DFT results

When gaseous GeBrI3 (name: bromotriiodogermane) is calculated with ωB97M-V//ωB97X-D3(BJ) (remark: not checked against measurements; probably a little low, as the bonds to iodine come out too short), the vertical electron affinity is 1.68 eV and the anion vertical detachment energy is 3.09 eV.
When gaseous ZnClI (name: chloroiodozinc) is calculated with r2SCAN-D4//ωB97X-D3(BJ) (remark: not checked against measurements; probably a little low, as the bonds to iodine come out too short), the vertical electron affinity is 0.41 eV and the anion vertical detachment energy is 2.45 eV.
When gaseous RuCl4 (name: ruthenium tetrachloride) is calculated with CCSD(T)//ωB97X-D3(BJ) (remark: not checked against measurements; a ground state's spin is unsure; spin-contaminated), the vertical electron affinity is 2.92 eV.
We ran ωB97M-V//ωB97X-D3(BJ) on gaseous Ni(CO)2(PF3) (name: dicarbonyl(trifluorophosphine)nickel) (remark: not checked against measurements) and found that its vertical electron affinity is 0.90 eV, its adiabatic electron affinity is 1.17 eV and its anion vertical detachment energy is 1.40 eV.
When gaseous OsO4 (name: osmium tetroxide) is calculated with r2SCAN-D4//ωB97X-D3(BJ) (remark: not checked against measurements), the vertical electron affinity is 1.53 eV, the adiabatic electron affinity is 2.05 eV and the anion vertical detachment energy is 2.30 eV.
When gaseous MnF2 (name: manganese difluoride) is calculated with B2GP-PLYP-D3(BJ)//ωB97X-D3(BJ) (remark: not checked against measurements; spin-contaminated), the vertical electron affinity is 0.90 eV, the adiabatic electron affinity is 0.94 eV and the anion vertical detachment energy is 0.97 eV.
When gaseous WI6 (name: tungsten hexaiodide) is calculated with r2SCAN-D4//ωB97X-D3(BJ) (remark: not checked against measurements; the neutral has a lower form; probably a little low, as the bonds to iodine come out too short), the vertical electron affinity is 3.70 eV.
We ran ωB97M-V//ωB97X-D3(BJ) on gaseous MoO2ClI (name: chloroiododioxomolybdenum) (remark: not checked against measurements; probably a little low, as the bonds to iodine come out too short) and found that its vertical electron affinity is 2.34 eV.
We ran r2SCAN-D4//ωB97X-D3(BJ) on gaseous BCl2I (name: dichloroiodoborane) (remark: not checked against measurements) and found that its vertical electron affinity is 0.39 eV, its adiabatic electron affinity is 0.98 eV and its anion vertical detachment energy is 1.97 eV.
We ran ωB97M-V//ωB97X-D3(BJ) on gaseous CrH (name: chromium monohydride) (remark: not checked against measurements; spin-contaminated) and found that its vertical electron affinity is 0.43 eV.
When gaseous CoCl2Br (name: bromodichlorocobalt) is calculated with r2SCAN-D4//ωB97X-D3(BJ) (remark: not checked against measurements; not a one-electron transition, so may not be a spectrum's first strong band), the vertical electron affinity is 3.53 eV and the anion vertical detachment energy is 4.10 eV.
We ran r2SCAN-D4//ωB97X-D3(BJ) on gaseous SnHI (name: hydridoiodotin) (remark: not checked against measurements; probably a little low, as the bonds to iodine come out too short) and found that its vertical electron affinity is 1.49 eV and its anion vertical detachment energy is 1.69 eV.
We ran CCSD(T)//ωB97X-D3(BJ) on gaseous BiI (name: bismuth monoiodide) (remark: not checked against measurements; probably a little low, as the bonds to iodine come out too short) and found that its vertical electron affinity is 1.52 eV.
We ran r2SCAN-D4//ωB97X-D3(BJ) on gaseous LaF2 (name: lanthanum difluoride) (remark: not checked against measurements) and found that its vertical electron affinity is 0.75 eV.
We ran CCSD(T)//ωB97X-D3(BJ) on gaseous Os(OH)2 (name: dihydroxoosmium) (remark: not checked against measurements; includes a large, rough spin-orbit shift; a ground state's spin is unsure) and found that its vertical electron affinity is 1.00 eV and its adiabatic electron affinity is 1.60 eV.
We ran r2SCAN-D4//ωB97X-D3(BJ) on gaseous NiClBr (name: bromochloronickel) (remark: not checked against measurements; not a one-electron transition, so may not be a spectrum's first strong band) and found that its vertical electron affinity is 2.62 eV and its anion vertical detachment energy is 2.80 eV.
When gaseous TaBr (name: tantalum monobromide) is calculated with r2SCAN-D4//ωB97X-D3(BJ) (remark: not checked against measurements; a ground state's spin is unsure; not a one-electron transition, so may not be a spectrum's first strong band), the vertical electron affinity is 1.28 eV.
When gaseous WI2 (name: tungsten diiodide) is calculated with r2SCAN-D4//ωB97X-D3(BJ) (remark: not checked against measurements; probably a little low, as the bonds to iodine come out too short), the vertical electron affinity is 1.88 eV and the anion vertical detachment energy is 2.28 eV.
We ran CCSD(T)//ωB97X-D3(BJ) on gaseous LaCp (name: (cyclopentadienyl)lanthanum) (remark: not checked against measurements; a ground state's spin is unsure; spin-contaminated) and found that its vertical electron affinity is 0.73 eV and its adiabatic electron affinity is 0.77 eV.
When gaseous ReO3F (name: fluorotrioxorhenium) is calculated with ωB97M-V//ωB97X-D3(BJ) (remark: not checked against measurements; unsure, as CCSD(T) disagrees), the vertical electron affinity is 1.31 eV and the anion vertical detachment energy is 3.00 eV.
When gaseous ZrI2 (name: zirconium diiodide) is calculated with PBE0-D3(BJ)//ωB97X-D3(BJ) (remark: not checked against measurements; probably a little low, as the bonds to iodine come out too short), the vertical electron affinity is 1.37 eV.
When gaseous Co(C2Me2)(CO)(NO) (name: (2-butyne)(carbonyl)(nitrosyl)cobalt) is calculated with ωB97M-V//ωB97X-D3(BJ) (remark: not checked against measurements; the double hybrid and the other functionals disagree; spin-contaminated), the vertical electron affinity is 0.30 eV and the adiabatic electron affinity is 0.57 eV.
When gaseous (CF3)2CO (name: hexafluoroacetone) is calculated with PBE0-D3(BJ)//ωB97X-D3(BJ) (remark: not checked against measurements), the vertical electron affinity is 0.67 eV and the anion vertical detachment energy is 2.27 eV.
When gaseous FeI2(CO)4 (name: tetracarbonyldiiodoiron) is calculated with ωB97M-V//ωB97X-D3(BJ) (remark: not checked against measurements; probably a little low, as the bonds to iodine come out too short), the vertical electron affinity is 1.71 eV and the anion vertical detachment energy is 3.37 eV.
We ran CCSD(T)//ωB97X-D3(BJ) on gaseous RhOCl (name: chlorooxorhodium) (remark: not checked against measurements; spin-contaminated) and found that its vertical electron affinity is 2.51 eV.
When gaseous FeI3 (name: iron triiodide) is calculated with ωB97M-V//ωB97X-D3(BJ) (remark: not checked against measurements; unsure, as CCSD(T) disagrees; probably a little low, as the bonds to iodine come out too short), the vertical electron affinity is 4.26 eV and the anion vertical detachment energy is 4.64 eV.
We ran ωB97M-V//ωB97X-D3(BJ) on gaseous HfH (name: hafnium monohydride) (remark: not checked against measurements) and found that its vertical electron affinity is 0.21 eV, its adiabatic electron affinity is 0.22 eV and its anion vertical detachment energy is 0.34 eV.
We ran PBE0-D3(BJ)//ωB97X-D3(BJ) on gaseous Fe(acac) (name: (acetylacetonato)iron) (remark: not checked against measurements; a ground state's spin is unsure; not a one-electron transition, so may not be a spectrum's first strong band) and found that its vertical electron affinity is 0.46 eV.
When gaseous CFCl2I (name: dichlorofluoroiodomethane) is calculated with r2SCAN-D4//ωB97X-D3(BJ) (remark: not checked against measurements), the vertical electron affinity is 0.66 eV, the adiabatic electron affinity is 1.85 eV and the anion vertical detachment energy is 2.72 eV.
We ran ωB97M-V//ωB97X-D3(BJ) on gaseous BClBr2 (name: dibromochloroborane) (remark: not checked against measurements) and found that its vertical electron affinity is 0.10 eV, its adiabatic electron affinity is 0.67 eV and its anion vertical detachment energy is 1.77 eV.
When gaseous Mo(MeCp) (name: (methylcyclopentadienyl)molybdenum) is calculated with PBE0-D3(BJ)//ωB97X-D3(BJ) (remark: not checked against measurements), the vertical electron affinity is 0.78 eV, the adiabatic electron affinity is 0.95 eV and the anion vertical detachment energy is 1.05 eV.
We ran B2GP-PLYP-D3(BJ)//ωB97X-D3(BJ) on gaseous Co(CO)3 (name: tricarbonylcobalt) (remark: not checked against measurements; the double hybrid and the other functionals disagree; spin-contaminated) and found that its vertical electron affinity is 4.65 eV, its adiabatic electron affinity is 4.98 eV and its anion vertical detachment energy is 4.95 eV.